Computed values

According to PBEsol on r2SCAN geometries, the recoil ejection of SiCl3 from the surface of Cl/Si(100) at a coverage of 10.2 nm⁻² (substrate initially bare with p(2×2) buckled dimers) (outward momentum normal to the surface imparted to the entire SiCl3 moiety, attached via 1 Si–Si bond with its Si lying 1.03 Å beneath the topmost atom, 1.18 nm² simulation cell, 0 K) (remark: the same calculation in r2SCAN missed its lab check on differences between elements' cohesive energies) has a frozen-fragment dissociation energy for loss of neutral SiCl3 of 2.67 eV.